DFT results

compound	symmetry	case	method	remark	result
epitaxial Rh film lattice-matched in plane to the bare TaC(100) substrate	-	-	RPBE	the same calculation in r2SCAN+rVV10 missed its lab check on wetting	formation energy per atom of monolayer 1 relative to the unstrained bulk metal (negative = wetting) 0.38 eV; layer 2 addition energy per atom, relative to the equilibrium bulk metal 0.51 eV; layer 3 addition energy per atom, relative to the equilibrium bulk metal -0.02 eV; formation energy of the first monolayer per unit area, from the bulk metal and the bare substrate 0.61 J/m²; monolayer binding energy per adatom, relative to atoms in vacuum, for the first ML (> 0 if bound) 4.61 eV
cobalt metal (Co)	Fm-3m, cubic	bound vacancy–oxygen pair, ferromagnetic, O with 5 Co neighbors	RPBE	-	nearest O–Co separation 1.92 angstrom; O–vacancy distance (vacancy on the nearest ideal Co site) 1.56 angstrom